Calculated properties

With MEAM (force field), we obtain for Co6Pd (space group C2/m, monoclinic) a V/N of 11.8 A^3/atom.
With PBE+D3(BJ), we obtain for 4H-tin disulfide ((0001) in-plane biaxial strain of +1.6%) an out-of-plane strain ε_⊥ for the (0001) orientation of -1.364 %.
Calculations on Nb4CN2 (space group I4/mmm, tetragonal) with LAK yield a mean density of states in a window of roughly ±0.2 eV centred on E_F of 0.429 states/eV per atom.
With GGA-PBEsol, we obtain for ilmenite-type manganese metagermanate (at p = 15 GPa) (remark: doubtful) a direction-averaged hole mass m_h (harmonic mean) of 2.504 m_0.